| crystal | space group | case | method | remark | result |
|---|---|---|---|---|---|
| diamond cubic elemental silicon | Fd3̄m, No. 227 | Sb-N pair (Sb(Si)–Nᵢ), charge +1, Cs symmetry, local vibrational mode: the highest of 2 | RPBE at r2SCAN's lattice | - | harmonic wavenumber (64-site cell, one k-point) 903 cm-1 |
| α-cristobalite SiO₂(101) with a single-silanol density of 4.9 nm⁻² | - | band of the antisymmetric Hf-Cl stretch of Cl bonded to Hf (the lower in wavenumber of 2 such; one mode per cell) at the reacting site after the step Hf-O-H* + HfCl4 → Hf-O-HfCl3* + HCl (earlier: HfCl4 binds at O-H and loses Cl as HCl, then H2O replaces the grafted group's Cl with OH, releasing HCl (three times)), simulation cell of 1.6 nm² | rev-vdW-DF2 | such values missed their lab check in r2SCAN+rVV10; the product may have lower forms; less sure, as it couples to atoms that were held | harmonic wavenumber 302 cm-1 |
| hydroxylated α-Al₂O₃(0001) surface with 15.3 bridging OH groups per nm² | - | band of the symmetric C-H stretch of CH3 bonded to N (2 modes per cell) at the reacting site after the step O-H* + SiMe2(NMe2)2 → O-SiMe2(NMe2)* + HNMe2, simulation cell of 1.4 nm² | rev-vdW-DF2 | such values missed their lab check in r2SCAN+rVV10; the product may have lower forms | harmonic wavenumber (intensity-weighted mean) 2859 cm-1 |
| monoclinic HfO2 | P21/c | C on O's site next to Mg on Hf's site, charge +1, at a 3-fold site of O, C1 symmetry, local vibrational mode: the only one | HSE06 at r2SCAN's lattice | its lab check passed, but had no case like this | harmonic wavenumber 1065 cm-1 |
| β-Si₃N₄(0001) covered with NH₂ (6.0 nm⁻²) and NH (6.0 nm⁻²) | - | band of the antisymmetric N-H stretch of weakly hydrogen-bonded NH2 bonded to Si (one mode per cell) at the reacting site after the step N-H* + SiMe2(NMe2)2 → N-SiMe2(NMe2)* + HNMe2, simulation cell of 1.5 nm² | GGA-PBEsol | such values missed their lab check in r2SCAN+rVV10; the product may have lower forms | harmonic wavenumber 3515 cm-1 |
| 3C-carborundum | F4̄3m, No. 216 | H interstitial defect, 3C polytype, charge +1, Cs symmetry, local vibrational mode: the highest of 2, mainly a stretch of C-H | r²SCAN | - | harmonic wavenumber 2747 cm-1; harmonic wavenumber (D in place of the defect's H) 2022 cm-1; harmonic wavenumber (¹³C in place of ¹²C at a C 1.11 Å from the defect's H) 2738 cm-1 |
| dimerized Ge(100) slab (2×1 reconstruction, one terminal H per dimer atom) | - | band of the C-H stretch of CH2 bonded to C and N (mixed with the symmetric C-H stretch of CH3 bonded to N; antisymmetric C-H stretch of CH2 bonded to C and N; the lower in wavenumber of 2 such; one mode per cell) at the reacting site after the step Ge-H* + Hf(NEtMe)4 → Ge-Hf(NEtMe)3* + HNEtMe, simulation cell of 1.3 nm² | r2SCAN+rVV10 | the product may have lower forms | harmonic wavenumber 2949 cm-1; anharmonic wavenumber (Morse estimate) 2816 cm-1; harmonic wavenumber with D in place of H 2150 cm-1 |